DFT results

| Compound | Case | Theory | Remark | Core-level Si 2p binding-energy shift (relative to the mean line inside the amorphous SiO2 without the defect) [eV] |
|---|---|---|---|---|
| polar-oriented GaN with SiO2 overlayers | Si atom (bonded to 3 O at 1.60 to 1.66 Å and 1 Ga at 2.62 Å; 1.5 Å from the defect's centre; 1.8 Å into the amorphous SiO2 from the interface at the Ga face (0001) of GaN) at an O vacancy (charge 0; 1.2 Å into the amorphous SiO2 from the interface at the Ga face (0001) of GaN) in a stack | HSE06 ΔSCF | atoms' shifts narrowly missed their lab check; one small model of the interface; the frozen core made Si's shifts 12% too large in test molecules | -1.44 |